When the thallium indium bromide Tl$_{4}$InBr$_{7}$ (C2/m, no. 12) is calculated with r2SCAN+rVV10 shifted to the HSE06 gap, the n$_{b}$(589 nm) is 2.19, the principal refractive index at 589 nm (axis inclined 52° to c) is 2.24 and the index of refraction at 23° to the a-axis for a wavelength of 589 nm is 2.27.
We ran r2SCAN+U on the thallium copper oxide Tl$_{3}$Cu$_{2}$O$_{4}$ (C2/c, no. 15) and found that its ΔE$_{hull}$ is 73 meV per atom, its density is 8.57 g/cm^3 and its formation enthalpy with spin-orbit coupling is -0.671 eV per atom.
When the Nb-Fe-Ni compound Nb$_{6}$FeNi (Pm$\bar{3}$, no. 200) is calculated with r²SCAN, the electronic DOS at the Fermi energy is 0.97 per eV per atom.
We ran r²SCAN on the Mg-Pd-Bi compound Mg$_{2}$PdBi (P4/mmm, no. 123) and found that its L* value is 93, its colour parameter a* is -3, its b* coordinate in CIELAB colour space is 11 and its C*$_{ab}$ is 11.
We ran r²SCAN on ReFeP (Pnma) and found that its bulk modulus B$_{0}$ is 313 GPa.
We ran r²SCAN on La2Mg3Pd2Al (Cm) and found that its L* value is 83, its colour parameter a* is -2, its b* coordinate in CIELAB colour space is 3 and its C*$_{ab}$ is 4.
We ran HSE06 on FeCuGdBaO$_{5}$ (P4mm, no. 99) and found that its computed VBM–CBM gap is 2.7 eV.
We ran r²SCAN on the Co-Pt compound Co$_{4}$Pt$_{3}$ (I4/mmm, no. 139) and found that its ratio of absorption cross-section to particle volume for a small sphere suspended in water at wavelengths of 400 to 700 nm is 13 μm²/μm³ and its ratio of absorption cross-section to particle volume for a small sphere suspended in water at wavelengths of 700 to 1350 nm is 2.8 μm²/μm³.
We ran r²SCAN on the hafnium aluminum germanide Hf$_{4}$AlGe (P4/mcc, no. 124) and found that its ρλ figure of merit along the worst transport axis is 23.9 ×10⁻¹⁶ Ω m².
When Sn3AsSe2 (C2/c) is calculated with r2SCAN+rVV10, the ρλ figure of merit along the worst transport axis is 20.8 ×10⁻¹⁶ Ω m².
When V2WMo (Fm-3m) is calculated with r²SCAN, the average volume of vanadium atoms by Bader partitioning is 10.4 Å3, the average volume of tungsten atoms by Bader partitioning is 19.5 Å3 and the average volume of molybdenum atoms by Bader partitioning is 17.1 Å3.
We ran r2SCAN+U on the rubidium lead molybdenum fluoride RbPbMoF$_{6}$ (Imma, no. 74) and found that its E$_{VBM}$ − E$_{VBM}$(opposite spin) is 1.24 eV and its opposite-spin conduction band edge above the CBM is 0.15 eV.